DFT results

## CoWO6B (C2/m)
r2SCAN+U results
formation energy: -1.88 eV/atom

## chalcopyrite magnesium silicon phosphide
HSE results
formation energy: -0.50 eV/atom